Simulation summary

With r2SCAN meta-GGA, we obtain for SrAl₂Si₂ (P-3m1) a single-axis rms displacement u_rms (Sr, 0 K) of 0.043 Å, a single-axis rms displacement u_rms (Al, 0 K) of 0.054 Å and a single-axis rms displacement u_rms (Si, 0 K) of 0.051 Å.
Calculations on Cu₂BeGeTe₄ (I-4) with r2SCAN+rVV10 yield a single-axis rms displacement u_rms (Cu, 0 K) of 0.050 Å, a single-axis rms displacement u_rms (Be, 0 K) of 0.071 Å, a single-axis rms displacement u_rms (Ge, 0 K) of 0.042 Å and a single-axis rms displacement u_rms (Te, 0 K) of 0.038 Å.
Calculations on TiMoTe₃F (P3m1) with r2SCAN+rVV10 yield a single-axis rms displacement u_rms (Ti, 0 K) of 0.048 Å, a single-axis rms displacement u_rms (Mo, 0 K) of 0.033 Å, a single-axis rms displacement u_rms (Te, 0 K) of 0.036 Å and a single-axis rms displacement u_rms (F, 0 K) of 0.082 Å.
Calculations on RaF2 (Fm-3m) with r2SCAN meta-GGA yield a single-axis rms displacement u_rms (Ra, 0 K) of 0.033 Å and a single-axis rms displacement u_rms (F, 0 K) of 0.069 Å.
Calculations on MnBO₃ (C2/c) with r2SCAN+U yield a single-axis rms displacement u_rms (Mn, 0 K) of 0.038 Å, a single-axis rms displacement u_rms (B, 0 K) of 0.051 Å and a single-axis rms displacement u_rms (O, 0 K) of 0.053 Å.
With r2SCAN meta-GGA, we obtain for YCuOSe (P4/nmm) a single-axis rms displacement u_rms (Y, 0 K) of 0.037 Å, a single-axis rms displacement u_rms (Cu, 0 K) of 0.058 Å, a single-axis rms displacement u_rms (O, 0 K) of 0.053 Å and a single-axis rms displacement u_rms (Se, 0 K) of 0.043 Å.
With r2SCAN+U, we obtain for FeUO₄ (Pca2₁) a single-axis rms displacement u_rms (Fe, 0 K) of 0.043 Å, a single-axis rms displacement u_rms (U, 0 K) of 0.026 Å and a single-axis rms displacement u_rms (O, 0 K) of 0.059 Å.
Calculations on YMgAl (P-62m) with r2SCAN meta-GGA yield a single-axis rms displacement u_rms (Y, 0 K) of 0.042 Å, a single-axis rms displacement u_rms (Mg, 0 K) of 0.059 Å and a single-axis rms displacement u_rms (Al, 0 K) of 0.055 Å.
With r2SCAN meta-GGA, we obtain for cryolite-type Na₃AlH₆ a single-axis rms displacement u_rms (Na, 0 K) of 0.074 Å, a single-axis rms displacement u_rms (Al, 0 K) of 0.057 Å and a single-axis rms displacement u_rms (H, 0 K) of 0.149 Å.
Calculations on Li₂Fe₃SnO₈ (Cc) with r2SCAN+U yield a single-axis rms displacement u_rms (Li, 0 K) of 0.080 Å, a single-axis rms displacement u_rms (Fe, 0 K) of 0.039 Å, a single-axis rms displacement u_rms (Sn, 0 K) of 0.031 Å and a single-axis rms displacement u_rms (O, 0 K) of 0.054 Å.
Calculations on CsBe₄(BO₃)₃ (Pnma) with r2SCAN meta-GGA yield a single-axis rms displacement u_rms (Cs, 0 K) of 0.045 Å, a single-axis rms displacement u_rms (Be, 0 K) of 0.058 Å, a single-axis rms displacement u_rms (B, 0 K) of 0.051 Å and a single-axis rms displacement u_rms (O, 0 K) of 0.055 Å.
Calculations on Hf₃NiPd₃As₄ (Pm) with r2SCAN meta-GGA yield a single-axis rms displacement u_rms (Hf, 0 K) of 0.031 Å, a single-axis rms displacement u_rms (Ni, 0 K) of 0.046 Å, a single-axis rms displacement u_rms (Pd, 0 K) of 0.038 Å and a single-axis rms displacement u_rms (As, 0 K) of 0.038 Å.